{"formula": "In5AlAs6", "sg": "Pm", "xc": "DFT-HSE06", "lattice parameter along the a axis [angstrom]": 7.384, "b-axis length [angstrom]": 4.262, "c lattice constant [angstrom]": 10.44, "density [g/cm3]": 5.308, "avg. NN distance rNN [angstrom]": 2.577, "conventional unit cell angle β [°]": 89.97}
{"formula": "GeHfO4", "sg": "Amm2", "xc": "DFT-PBEsol", "lowest zone-center optical phonon frequency (negative if imaginary) [cm⁻¹]": 11.27, "mean electronic dielectric constant ε∞": 2.405, "polarization-averaged long-wavelength refractive index": 1.551}
{"formula": "Al5Sb3Se3", "sg": "Pmm2", "case": "+2.4% uniaxial strain along [010], other dimensions held", "xc": "DFT-HSE06", "avg. NN distance rNN [angstrom]": 2.480, "shortest bond length from Se to its first coordination sphere [angstrom]": 2.333, "longest Se bond length in the first coordination shell [angstrom]": 2.516}
{"formula": "CH3F", "sg": "P21/c", "xc": "GW (G₀W₀@r²SCAN)", "calculated Eg [eV]": 11.61}
{"formula": "NdOI", "sg": "P4/nmm", "case": "on the lattice of NdOAt", "xc": "HSE06+D3(BJ)", "calculated Eg [eV]": 3.46}
{"formula": "ordered KIn0.5Ga0.5Sb", "sg": "Cm", "xc": "PET-MAD-S 1.6 (machine-learned potential)", "remark": "without LO-TO splitting", "top zone-centre optical mode [cm⁻¹]": 190}
{"formula": "CoRhAs2", "sg": "Pmn2_1", "xc": "DFT (LDA)", "electronic density of states near the Fermi level (within about 0.2 eV) [states/eV per atom]": 0.624}
{"formula": "wurtzite CdS", "experiment": "band gap = 2.42 eV (hexagonal)", "xc": "DFT-HSE06", "calculated minimum direct band gap [eV]": 2.197}
{"formula": "Fe6Pt3PdNi2", "sg": "P4/mmm", "xc": "DFT-r2SCAN", "electronic density of states near the Fermi level (within about 0.4 eV) [states/eV per atom]": 0.669, "spin polarization near the Fermi level [%]": -58.56, "maximum site-projected spin moment [μ_B]": 3.236}
{"formula": "VNbMoMn", "sg": "P4_2/mmc", "xc": "DFT-PBEsol", "electronic density of states near the Fermi level (within about 0.2 eV) [states/eV per atom]": 0.673}
{"formula": "Ti6RuBi", "sg": "Pm-3", "case": "at 6 GPa", "xc": "DFT-r2SCAN", "average volume per atom [Å³/atom]": 16.3}
{"formula": "Bi", "sg": "Pnma", "case": "at 4 GPa", "xc": "DFT-PBEsol", "average Fermi velocity [10⁵ m/s]": 6.722}
{"formula": "CaFeF5", "sg": "Immm", "xc": "DFT-HSE06", "calculated Eg [eV]": 5.00}
{"formula": "Ba6FeCoC8", "sg": "P-1", "xc": "AM05", "magnetic moment per atom [μ_B/atom]": 0.07}
{"formula": "CO2", "sg": "Pa-3", "case": "+3% uniaxial strain along [110]", "xc": "HSE06+D3", "remark": "doubtful", "hole effective mass (harmonic mean over directions) [mₑ]": 4.947}
{"formula": "Cm3CdO4", "sg": "R-3m", "xc": "DFT-r2SCAN", "formation energy from the elements [eV per atom]": -2.42}
{"formula": "ScHfMn4", "sg": "P4/mmm", "xc": "PET-OMat-S (machine-learned potential)", "formation energy from the elements [eV per atom]": -0.01}
{"formula": "Pb2Ti2O5", "sg": "Pmmm", "xc": "DFT-HSE06", "calculated Eg [eV]": 0.00}
{"formula": "Ru2CoAgAl6", "sg": "Amm2", "xc": "DFT-r2SCAN", "formation energy from the elements [eV per atom]": -0.45}
{"formula": "Mg3Pt2Cd2", "sg": "R-3m", "xc": "optB88-vdW", "electronic density of states near the Fermi level (within about 0.2 eV) [states/eV per atom]": 0.358}
{"formula": "B7P3As2Sb2", "sg": "R3m", "xc": "TASK", "CBM effective mass [mₑ]": 0.33}
{"formula": "PbMg2Se2Te", "sg": "P3m1", "xc": "SCAN", "formation energy from the elements [eV per atom]": -0.97}
{"formula": "Ta2MnPd9", "sg": "I4/mmm", "case": "-2.4% uniaxial strain along [100]", "xc": "DFT-r2SCAN", "remark": "not the ground state", "c lattice constant [angstrom]": 23.84, "density [g/cm3]": 12.73, "avg. NN distance rNN [angstrom]": 2.704, "shortest bond length from Pd to its first coordination sphere [angstrom]": 2.696, "longest Pd bond length in the first coordination shell [angstrom]": 2.829, "average transverse strain [%]": 0.725}
{"formula": "PbMgSeTe", "sg": "Pmn2_1", "xc": "WC", "CBM effective mass [mₑ]": 0.26}
{"formula": "hexagonal close-packed Ar", "experiment": "Ar (solid, Fm-3m): electron mass = 0.5 m_e (from Wannier series of Xe impurity, impurity exciton spectra)", "xc": "r²SCAN+rVV10", "CBM effective mass [mₑ]": 0.54}
{"formula": "SrPtSn2Ge", "sg": "I4mm", "xc": "HISS", "lowest zone-center optical phonon frequency (negative if imaginary) [cm⁻¹]": 76.71}
{"formula": "Sc3InN4", "sg": "C2/c", "xc": "DFT-PBEsol", "calculated minimum direct band gap [eV]": 1.060}
{"formula": "Rh2AgGe", "sg": "P4/mmm", "case": "P4/mmm order with 33% unlike pairs", "xc": "DFT-PBEsol", "electronic density of states near the Fermi level (within about 0.4 eV) [states/eV per atom]": 0.490, "ΔE relative to the Fm-3m configuration [meV per atom]": -78.37}
{"formula": "LaCu5", "sg": "F-43m", "case": "on the lattice of LaAg5", "xc": "DFT-HSE06", "electronic density of states near the Fermi level (within about 0.2 eV) [states/eV per atom]": 0.648}
{"formula": "Mn2TiS4", "sg": "Cm", "case": "+0.8% biaxial strain in the (001) plane", "xc": "DFT-r2SCAN", "electronic density of states near the Fermi level (within about 0.2 eV) [states/eV per atom]": 0.256, "spin polarization near the Fermi level [%]": 65.33, "maximum site-projected spin moment [μ_B]": 4.344, "E_strain [meV per atom]": 0.559, "⟨σ∥⟩ (tension positive) [GPa]": 0.831}
{"formula": "LaLu2TaO7", "sg": "Cmcm", "case": "-0.75% biaxial strain in the (001) plane", "xc": "DFT-r2SCAN", "optical absorption threshold at 10 per micron [eV]": 4.772, "reflectance at 589 nm [%]": 13.59, "refractive index at 589 nm": 2.168, "imaginary refractive index (589 nm)": 0.000, "refractive index at 193 nm": 2.491, "imaginary refractive index (193 nm)": 0.896}
{"formula": "C28H12F4N4O2S2", "sg": "P-1", "xc": "GW (G₀W₀@r²SCAN)", "calculated Eg [eV]": 1.41}